Crystal & System & Functional & Remark & Median lowest-site insertion energy E_ins (5 cells, free-gas reference, negative = bound) [eV] \\
\hline
low-density amorphous SiO₂ network & one NH3 molecule & PBE0-D3(BJ) on r2SCAN+rVV10 geometries & not checked against measurements; the glass is a bond-switching model & -0.75 \\
organosilicate glass (SiCOH) with CH2 as a quarter of its bridges (modelled as Si32C16O48H32) & one N2 molecule & r2SCAN on r2SCAN+rVV10 geometries & not checked against measurements; the glass is a bond-switching model & -0.06 \\